DFT results

Compound & Symmetry & Case & Theory & Result & measured \\
\hline
tungsten silicide W$_3$Si$_4$ & I4/mmm & [110], [001] shear strain component = +3.38% & DFT (PBEsol) & softest optical mode frequency at q = 0 (negative if unstable) 127.2 cm-1 & - \\
ScNbMoGa & P4mm & +0.5% biaxial strain in the (110) plane & HISS & softest optical mode frequency at q = 0 (negative if unstable) 85.09 cm-1 & - \\
Cu2Tl2Se3S & C2 & at 4 GPa & SevenNet-l3i5 (machine-learned potential) & softest optical mode frequency at q = 0 (negative if unstable) 37.45 cm-1 & - \\
lead tin sulfide PbSnS$_3$ & C2/m & - & HSEsol & softest optical mode frequency at q = 0 (negative if unstable) -41.82 cm-1 & - \\
potassium lithium zinc telluride KLiZnTe$_2$ & P3m1 & - & LDA+U & softest optical mode frequency at q = 0 (negative if unstable) 51.62 cm-1 & - \\
strontium cadmium zinc silicide SrCdZn$_2$Si$_2$ & P-3m1 & - & HSE06 hybrid DFT & softest optical mode frequency at q = 0 (negative if unstable) 71.19 cm-1 & - \\
ZrPtS$_3$Te & P3m1 & - & rVV10 & softest optical mode frequency at q = 0 (negative if unstable) 23.27 cm-1 & - \\
Ga$_5$PAs$_3$Sb & R3m & +0.75% axial strain in the [11-20] direction & PET-OMat-S (machine-learned potential) & softest optical mode frequency at q = 0 (negative if unstable) 38.79 cm-1 & - \\
WAl$_3$ intermetallic & Pm-3m & lattice fixed to that of TiAl$_3$ & vdW-DF3-opt2 & softest optical mode frequency at q = 0 (negative if unstable) 168.2 cm-1 & - \\
Ag$_2$HgCl$_2$Br$_2$ & C2 & - & r2SCAN meta-GGA & softest optical mode frequency at q = 0 (negative if unstable) 14.48 cm-1; orientationally averaged electronic relative permittivity ε$_r$,∞ 3.892; zero-frequency electronic refractive index (directional average) 1.973 & - \\
CaMgIn$_2$ intermetallic & Fm-3m & - & SevenNet-l3i5 (machine-learned potential) & softest optical mode frequency at q = 0 (negative if unstable) 77.42 cm-1 & - \\
titanium monofluoride & R-3m & at 1.5 GPa & rVV10 & softest optical mode frequency at q = 0 (negative if unstable) 138.2 cm-1 & - \\
bismuth arsenate & Pbcn & - & r2SCAN+D3(BJ) & softest optical mode frequency at q = 0 (negative if unstable) 33.22 cm-1; orientationally averaged electronic relative permittivity ε$_r$,∞ 4.835; zero-frequency electronic refractive index (directional average) 2.199 & BiAsO4 (tetrarooseveltite, scheelite type, I41/a): refractive index 2.2 (at 589 nm, mean index) \\
Heusler MnCo$_2$Ge & - & - & HSE06 hybrid DFT & softest optical mode frequency at q = 0 (negative if unstable) 205.0 cm-1 & - \\
cesium lithium sulfide CsLiS & R-3m & - & DFT (PBEsol) & softest optical mode frequency at q = 0 (negative if unstable) 37.24 cm-1 & - \\
infinite-layer SrCuO$_2$ & P4/mmm & - & PET-OMAD-S (machine-learned potential) & softest optical mode frequency at q = 0 (negative if unstable) 142.1 cm-1 & - \\